Simulation summary

We ran GGA-PBEsol on rhombohedral Al$_{3}$As$_{5}$Ga$_{4}$N$_{2}$ (#160) and found that its formation enthalpy is -0.29 eV per atom. When Nb2Co (P-3m1) is calculated with r2SCAN meta-GGA, the average volume per atom is 15.7 Å3/atom. When tetragonal Ag$_{3}$PS$_{4}$ (#121) (-2% biaxial strain in the (001) plane) is calculated with SCAN+rVV10, the strain energy is 2.222 meV per atom and the ⟨σ$_{∥}$⟩ (tension positive) is -0.816 GPa. We ran GGA-PBEsol on orthorhombic IrPdSr (#74) and found that its calculated bandgap is 0.00 eV. When orthorhombic Pt$_{3}$Ti$_{2}$ (#63) is calculated with PET-MAD-S 1.6 (machine-learned potential), the formation enthalpy is -1.00 eV per atom. When trigonal C$_{2}$Hf$_{3}$ (#164) is calculated with WC, the calculated bandgap is 0.00 eV. We ran r2SCAN meta-GGA on monoclinic Lu$_{6}$Se$_{5}$ (#12) (-1.6% biaxial strain in the (001) plane) and found that its cell length a is 6.697 Å, its lattice constant b is 11.59 Å, its lattice parameter c is 6.888 Å, its volumetric mass density is 9.524 g/cm³, its average nearest-neighbor distance is 2.768 Å and its smallest first-neighbour distance of lutetium is 2.760 Å. We ran HSE06 hybrid DFT on orthorhombic Al$_{4}$GeS$_{10}$Zr (#38) and found that its calculated bandgap is 1.41 eV. When monoclinic CdMg$_{2}$Se$_{4}$TeZn$_{2}$ (#8) (Cm order with 47% unlike pairs) is calculated with GGA-PBEsol, the formation enthalpy is -0.75 eV per atom. When triclinic AlC$_{4}$Cs$_{2}$GaO$_{12}$ (#2) (-2% uniaxial strain along [100]) is calculated with r2SCAN meta-GGA, the lowest photon energy hν with α ≥ 10 μm⁻¹ is 5.892 eV, the spectral reflectance at 589 nm is 6.442 %, the n(589 nm) is 1.680, the extinction coefficient at 589 nm is 0.000, the n(193 nm) is 2.010 and the extinction coefficient at 193 nm is 0.277. When triclinic C$_{28}$H$_{12}$F$_{4}$N$_{4}$O$_{2}$S$_{2}$ (#2) (at 3 GPa) is calculated with r2SCAN+D4, the calculated E$_{g}$ (direct) is 0.410 eV. When tetragonal Co$_{5}$Ga$_{4}$Mn (#123) is calculated with r2SCAN meta-GGA (remark: doubtful: the cell isn't fully relaxed), the formation enthalpy is -0.21 eV per atom.